Simulation summary

According to PBEsol+DMFT, nickel(II) orthosilicate spinel has a largest lasting moment of a d shell in the paramagnet of 1.877 μB and a largest instantaneous moment of a d shell of 1.909 μB.

At the r2SCAN meta-GGA level, MgMnPd₆ (space group I4mm) shows a volume of 15.1 Å³/atom.

At the DFT-LDA level, AgF₂H (space group R-3m) (remark: doubtful) shows a hole mass (harmonic mean over directions) of 4.583 m_e.

At the evGW@r2SCAN level, TiSn₃S₇Se (space group R3m) (-2% uniaxial strain along [0001]) shows a theoretical band gap of 1.52 eV.

At the r2SCAN meta-GGA level, Ir₅Ga₃ (space group Cmmm) (on the lattice of Co5Ga3) shows a theoretical band gap of 0.00 eV.

At the HSEsol level, LiYbSe2 (space group R-3m) (remark: 4f levels left out) shows a theoretical smallest direct gap of 3.739 eV and a hole mass (harmonic mean over directions) of 0.602 m_e.

According to LC-ωPBE, Ag6AsPO8 (space group R3) (-1.5% biaxial strain in the (10-10) plane) has a theoretical band gap of 7.09 eV.

According to PBE0, Cu₂HgSiSSe₃ (space group Cm) has a theoretical smallest direct gap of 1.734 eV.

At the r2SCAN meta-GGA level, Sr4Al2C (space group I41/amd) shows a density of 3.166 g/cm³, a mean distance to the nearest neighbour of 2.786 Å, a lattice constant a of 5.245 Å, a lattice constant c of 31.77 Å and a mean distance from the Al site to its 12 nearest neighbours of 3.692 Å.

According to WC, Ni2In-type Mn₂Sn (space group P6₃/mmc) (no spin) (remark: doubtful: it includes the strain energy of another functional's geometry) has an energy relative to the ferromagnetic start of 433.7 meV per Mn atom.

According to MS-PBEl, PbMn₂F₆ (space group P-31m) (on the lattice of PbCo2F6) has a mean electron effective mass of 0.62 m_e.

According to PBEsol+D3, AgBi₂S₃F (space group P2₁/m) has a formation energy of -0.86 eV/atom.

At the DFT-LDA level, Mo4AuGeC2 (space group P-6m2) (-2.4% uniaxial strain along [11-20], other dimensions held) shows a density of states within about 0.2 eV of the Fermi level of 0.562 states/eV per atom.

At the DFT (PBEsol) level, ordered Mg₀.₈₇₅Zn₀.₁₂₅ (space group P-6m2) (-0.5% uniaxial strain along [1-100]) shows a mean transverse strain of 0.112 %.

According to MACE-MPA-0 (machine-learned potential), hcp copper (+1.5% biaxial strain in the (0001) plane) has an energy relative to the unstrained cell of 4.245 meV/atom and a mean in-plane stress, positive in tension of 3.618 GPa.

At the DFT-LDA level, HfTaW₂O₈ (space group C2/m) (remark: doubtful: it includes the strain energy of another functional's geometry) shows a formation energy of -2.80 eV/atom.